According to r²SCAN, Ag1 H2 Rb1 (I-42d, no. 122) has a calculated band-gap energy of 2.8 eV. At the r²SCAN level, In5 Pd3 Y2 (Cmc21, no. 36) shows a product of resistivity and electron mean free path along the least favourable axis of 63.9 ×10⁻¹⁶ Ω m². According to r²SCAN, Ni1 Pt1 (I41/amd, no. 141) has a bulk elastic modulus of 233 GPa. According to r²SCAN+rVV10, Se6 Sn2 Ti1 (C2/m, no. 12) has an effective electron mass in the b direction of 0.62 m_0, an effective electron mass at 18° to the [101] direction of 1.1 m_0 and an effective electron mass at 23° to the [10−1] direction of 7.2 m_0. According to r²SCAN+U, O7 Ti4 (P1, no. 1) has an effective density of states in the valence band at 300 K of 1.1e+21 cm^-3, a splitting between the top valence band and the next same-spin band of 0.01 eV and a ΔE to VB top of opposite spin of 0.02 eV. According to r²SCAN+U shifted to the HSE06 gap, F6 K2 Mn1 Zn1 (Fm-3m, no. 225) has a long-wavelength index of refraction of 1.48, a high-frequency dielectric constant of 2.18, a n at 589 nm of 1.49, an Abbe number Vd of 79, a threshold energy for direct absorption of 1 per micrometer of 5.99 eV and a calculated absorption onset energy minus bandgap of 1.38 eV. At the r²SCAN+rVV10 level, C5H6N2O4 (C2/c, no. 15) shows a distance to the convex hull of 679 meV/atom, an energy of cohesion of 4.38 eV/atom and a D_calc of 1.70 g/cc. At the r²SCAN+rVV10 level, C4H14CuK2N6O8 (P21/c, no. 14) shows a calculated band-gap energy of 1.9 eV. At the r²SCAN level, Pt1 Ti1 Zr1 (Imma, no. 74) shows a calculated Eg (with SOC) of 0.00 eV. At the r²SCAN level, TaV4Ru5 (P4/mmm) shows a T_ord (mean field) of 184 K and a Curie–Weiss θ of 180 K. At the r²SCAN level, Cr2 Ge1 S4 (Fd-3m, no. 227) shows a volume magnetization μ0M of 0.51 T and a degree of spin polarisation at the Fermi energy of 100 %. According to r²SCAN, half-Heusler NbCoGe has a valence-band separation Ev1 − Ev2 of 0.00 eV. At the r²SCAN level, As2 La1 Ni2 Zr1 (P-3m1, no. 164) shows a Ni quadrupolar asymmetry parameter ηQ of 0.00, a magnitude of CQ(Ni) of 10.2 MHz, a highest Ni NQR frequency of 5.08 MHz, a zz component of the As electric-field-gradient tensor in its principal axis system of -0.18 ×10²¹ V/m², an As quadrupolar asymmetry parameter ηQ of 0.00 and a magnitude of CQ(As) of 1.35 MHz. At the HSE06 level, La1 O6 Pt1 Sr2 (P21/c, no. 14) shows a size of the largest magnetic moment inside any platinum atomic sphere of 0.41 μ_B and a size of the largest magnetic moment inside any oxygen atomic sphere of 0.11 μ_B. According to r²SCAN shifted to the HSE06 gap, Ca3N2 (C2/m) has a refractive index at 589 nm for light polarized along c of 2.47, a refractive index n along [010] at λ = 589 nm of 2.48 and a refractive index at 589 nm normal to the bc plane of 2.56. According to r²SCAN+rVV10, Ge1 Hg1 Sb2 (I-42d, no. 122) has a λ_dip (reflectance) of 660 nm and a R at the reflectance dip of 39 %.